Calculated properties

With ωB97X-D3(BJ), we obtain for the first-order saddle point along the gas-phase oxidative-addition pathway from Rh(CH<sub>2</sub>CHCH<sub>2</sub>)(CO)<sub>2</sub> + HBr to RhH(CH<sub>2</sub>CHCH<sub>2</sub>)Br(CO)<sub>2</sub> (on the singlet potential energy surface) a r(Br–H) for the bond being broken of 1.57 angstrom, a MBO of the breaking Br–H bond of 0.64, a r_Rh–Br (forming bond) of 2.72 angstrom, a Mayer bond order of the developing rhodium–bromine bond of 0.41, a r_Rh–H (forming bond) of 1.78 angstrom and a Mayer bond order of the developing rhodium–hydrogen bond of 0.30.